crystal	space group	system	functional	remark	axial hyperfine parameter b of copper-63 (A∥ = a_iso + 2b) [MHz]
rutile GeO₂	P4₂/mnm, No. 136	Cu dopant on a Ge site (Cu(Ge)), charge 0, spin 3/2, about Cs symmetry, nucleus: Cu with 6 O at 1.90 to 1.98 Å, part of the defect and with the most spin	HSE06	transition-metal guests' couplings missed their lab check; the orbital term is left out, and may be large	-10.2
zincite (ZnO)	-	defect pair of a Cu dopant on a Zn site and a Ga dopant on a Zn site (Cu(Zn)–Ga(Zn)), charge +1, spin 1/2, about C1 symmetry, nucleus: Cu with 4 O at 1.91 to 2.20 Å, part of the defect and with the most spin	r2SCAN on HSE06 geometries	transition-metal guests' couplings missed their lab check; the orbital term is left out, and may be large	-245